Simulation summary

formula & symmetry & system & functional & result & experimental value \\
\hline
Co3PtSi4 & R3, no. 146 & - & PET-OMat-S (machine-learned potential) & E_form -0.52 eV per atom & - \\
ordered Ta0.6Nb0.4C & C2/m, no. 12 & v_{C}× (site 2 of 3), cell size N_atoms = 30 & DFT (PBEsol) & near-Fermi-level density of states (DOS, window half-width ≈ 0.4 eV) 0.350 states/eV per atom & - \\
θ-Al2O3(001) surface & - & slab thickness = 22.0 Å & HSE06@PBE & calculated direct band gap 4.583 eV & bulk Al2O3 (α, R-3c): band gap = 8.8 eV (direct) \\
Y2O3(0001) surface & R-3c, no. 167 & slab thickness = 7.5 Å & DFT (PBE) & E_surf 1.33 J/m^2 & Y2O3 (cubic, Ia-3): mean surface energy = 1.66 J/m² (surface enthalpy) \\